{"compound": "Fm-3m NaCl(100)/P-43m Cu3NbSe4(100)", "method": "r2SCAN+rVV10", "closest atomic contact across the interface [Å]": 2.43}